Q: What does r2SCAN give for the gadolinium manganese nickel boride GdMnNiB6 (Imm2)?
A: The maximum atomic magnetic moment μ_max is 6.98 Bohr magnetons, the magnetisation μ0M is 0.71 T, the Fermi-level spin polarization magnitude is 70 % and the energy change from FM to the most stable non-FM ordering is -28.6 meV per magnetic atom.

Task: estimate the r2SCAN result for the gallium sulfide Ga8S9 (P-3m1).
Answer: mass density 3.73 g/cm3, decomposition energy ΔEd (compound minus competing phases) 23 meV atom⁻¹ and cohesion energy 3.67 eV per atom